[r²SCAN] KMgAsO4 (space group Pc): ΔEf = -2.1 eV atom⁻¹
[r²SCAN+rVV10] Pb4SnTe5 (space group R-3m): ΔEf = -0.4 eV atom⁻¹
[r²SCAN] Cd5SeS4 (space group Cmc2_1): ΔEf = -0.8 eV atom⁻¹
[r²SCAN] Zn7Be8RuS16 (space group P1): ΔEf = -0.9 eV atom⁻¹
[r²SCANh] TiSn7O8(SO4)8 (space group P-1): ΔEf = -1.6 eV atom⁻¹
[r²SCAN] Zr2ZnGa3 (space group Cm): ΔEf = -0.6 eV atom⁻¹
[r²SCAN] CrZr24W7N48 (space group Cm): ΔEf = -1.4 eV atom⁻¹
[r²SCANh] Zn35MoO36 (space group P3m1): ΔEf = -1.6 eV atom⁻¹
[r²SCAN+rVV10] Bi3SbS6 (space group P2_1/m): ΔEf = -0.4 eV atom⁻¹
[r²SCAN+rVV10] Ca3Cu2Zn2P4 (space group P-3m1): ΔEf = -0.9 eV atom⁻¹
[r²SCAN] NdPt3Cu2 (space group P6/mmm): ΔEf = -0.7 eV atom⁻¹
[r²SCAN+U] PbFe2(AsO4)2(OH)2 (space group C2/m): ΔEf = -1.5 eV atom⁻¹
[r²SCAN] Ca7ScF16 (space group Fm-3m): ΔEf = -4.2 eV atom⁻¹
[r²SCAN+rVV10] Lu5Ga3 (space group P63/mcm): ΔEf = -0.6 eV atom⁻¹
[r²SCAN] NaNdO2 (space group I4_1/amd): ΔEf = -2.9 eV atom⁻¹
[r²SCAN] Fe3Rh (space group Fm-3m): ΔEf = -0.1 eV atom⁻¹
[r²SCAN] Al4GeS4 (space group Pa-3): ΔEf = -1.0 eV atom⁻¹
[r²SCAN+rVV10] La6GaSi2 (space group Immm): ΔEf = -0.6 eV atom⁻¹
[r²SCAN+rVV10] CaHgPb (space group P63/mmc): ΔEf = -0.4 eV atom⁻¹
[r²SCAN] Mn8Co (space group I4/mmm): ΔEf = 0.0 eV atom⁻¹
[r²SCAN+rVV10] germanium(II) fluoride (GeF2) (space group P2_12_12_1): ΔEf = -2.2 eV atom⁻¹; vs experiment: formation enthalpy = -157.35 kcal/mol, or -2.2745 eV/atom (298 K)
[r²SCAN] InGa2AlO6 (space group Pna21): ΔEf = -2.3 eV atom⁻¹
[GGA-PBEsol] Ta5Si3N (space group P6_3/mcm): ΔEf = -0.8 eV atom⁻¹
[r²SCAN] IrAsTe (space group P213): ΔEf = -0.5 eV atom⁻¹
[r²SCAN] RaSn3O4 (space group P-62c): ΔEf = -1.8 eV atom⁻¹
[r²SCAN+D4] Nb3Se2 (space group P-3m1): ΔEf = -0.5 eV atom⁻¹
[HSEsol] Ag16GaAl15Te8Se24 (space group P1): ΔEf = -0.7 eV atom⁻¹
[r²SCAN] TbIrPb (space group P-62m): ΔEf = -0.7 eV atom⁻¹
[r²SCAN+rVV10] Sn16Sb(BF4)7F28 (space group Cm): ΔEf = -2.7 eV atom⁻¹
[r²SCAN] Ca3GeSi2O9 (space group C2/c): ΔEf = -3.0 eV atom⁻¹
[HSE] AgIn2SbTe2 (space group I-4m2): ΔEf = -0.3 eV atom⁻¹
[r²SCAN] Zr6Ru7Ga17 (space group Fm-3m): ΔEf = -0.6 eV atom⁻¹